According to PBEsol on HSE06 geometries, the (Bi(Si) + Zn(Si)) complex in diamond cubic silicon (Fd-3m, No. 227) (charge 0, spin 1/2, about Cs symmetry, nucleus: Si with 4 Si at 2.35 to 2.36 Å, 3.76 Å from the atom with the most spin) (remark: probably depends on the cell's size; the isotropic part lacks core polarization) has an isotropic ²⁹Si hyperfine coupling a of -8.49 MHz and an axial ²⁹Si hyperfine coupling b (A∥ = a + 2b) of -3.61 MHz.
At the r2SCAN on HSE06 geometries level, the Mo(i) defect in 4H-silicon carbide (4H polytype, charge +2, spin 1, about Cs symmetry, nucleus: Si with 4 C at 1.77 to 2.07 Å and 1 Mo at 2.20 Å, 2.2 Å from the atom with the most spin) (remark: the ground state is unsure; the isotropic part lacks core polarization) shows an isotropic ²⁹Si hyperfine coupling a of 11.2 MHz and an axial ²⁹Si hyperfine coupling b (A∥ = a + 2b) of -0.82 MHz.